Q: What does rVV10 give for Zr<sub>2</sub>TaS<sub>5</sub>Te (No. 8) (under biaxial strain of -0.5% in the (001) plane)?
A: The volume is 23.5 Å³/atom.

Q: What does AM05 give for Ca2Ir4ZnSi3 (P-4m2)?
A: The volume is 16.7 Å³/atom.

Task: estimate the r²SCAN result for Pb3Hg2S5 (C2/m).
Answer: volume 25.0 Å³/atom

Task: estimate the MACE-MPA-0 (machine-learned potential) result for Pb<sub>2</sub>Sn<sub>2</sub>SeTe<sub>3</sub> (No. 12).
Answer: volume 32.8 Å³/atom